First-principles data

compound	space group	case	method	result
WPd2Ni2	C2/m	-	DFT-PBEsol	average DOS within approximately ±0.2 eV of the Fermi level 0.813 states/eV per atom
Ba6ZnAu	I4/mmm	-	DFT-r2SCAN	formation enthalpy -0.2 eV per atom
Zn2SnMg2Se5	I4mm	-	DFT-PBEsol	average DOS within approximately ±0.2 eV of the Fermi level 0.168 states/eV per atom
Mg2Ti4CN	P-3m1	-1% uniaxial strain along [0001]	SCAN	average DOS within approximately ±0.2 eV of the Fermi level 0.613 states/eV per atom